| Compound | Symmetry | Functional | Remark | Maximum zone-center phonon frequency (no LO-TO splitting) [1/cm] |
|---|---|---|---|---|
| tetragonal GeSn₂ | I4̄m2 | PET-OMat-S (machine-learned potential) | without LO-TO splitting | 210 |
| trigonal LaCaNaBr₆ | P312 | GGA-PBE | without LO-TO splitting | 165 |
| orthorhombic CuPtLi | Imma | GGA-PBEsol | without LO-TO splitting | 350 |
| rhombohedral Co₆FeCrSi₈ | R3 | SevenNet-l3i5 (machine-learned potential) | without LO-TO splitting | 436 |